Calculated properties

r²SCAN+rVV10 predicts that the 4-cation-layer unsupported (101) slab of anatase TiO₂ (space group I41/amd) (pristine surface) (remark: not checked against measurements) has an average metal–oxygen bond distance for surface O bonded to 2 cations of 1.83 Å, an average Bader charge of 2-fold coordinated surface O of -1.03 e, an average metal–oxygen bond distance for surface O bonded to 3 cations of 1.97 Å and an average Bader charge of 3-fold coordinated surface O of -1.21 e.

r²SCAN+rVV10 predicts that a free-standing (111) film of 5 cation layers cut from polar orthorhombic (Pca21) Hf0.5Zr0.5O2 (polar axis c, Hf and Zr in alternate planes, 1×2 cell, with 1 × (OH⁻ added on the positive face and H⁺ added on the negative face) per 91 Å² cell) (remark: not checked against measurements) has a mean bond length of oxygen with 2 cation neighbours on the negatively polarised face of 1.99 Å, a mean Bader charge on O atoms coordinated to 2 cations on the negatively poled surface of -1.26 e, a mean bond length of oxygen with 3 cation neighbours on the negatively polarised face of 2.15 Å, a mean Bader charge on O atoms coordinated to 3 cations on the negatively poled surface of -1.34 e, a mean bond length of oxygen with 4 cation neighbours on the negatively polarised face of 2.19 Å and a mean Bader charge on O atoms coordinated to 4 cations on the negatively poled surface of -1.33 e.

r²SCAN+rVV10 predicts that a free-standing (001) film of 5 cation layers cut from tetragonal (P42/nmc) ZrO2 (indexed on a 3.6 × 3.6 × 5.2 Å cell, bare) (remark: not checked against measurements) has an average metal–oxygen bond distance for surface O bonded to 2 cations of 2.03 Å, an average Bader charge of 2-fold coordinated surface O of -1.27 e, an average metal–oxygen bond distance for surface O bonded to 4 cations of 2.26 Å and an average Bader charge of 4-fold coordinated surface O of -1.34 e.

r²SCAN+rVV10 predicts that a free-standing (110) film of 3 cation layers cut from tetragonal (P42/nmc) HfO2 (indexed on a 3.6 × 3.6 × 5.2 Å cell, bare) (remark: not checked against measurements; the film left that phase as it relaxed, and what it became depends on the search) has an average metal–oxygen bond distance for surface O bonded to 2 cations of 2.01 Å, an average Bader charge of 2-fold coordinated surface O of -1.27 e, an average metal–oxygen bond distance for surface O bonded to 3 cations of 2.08 Å and an average Bader charge of 3-fold coordinated surface O of -1.31 e.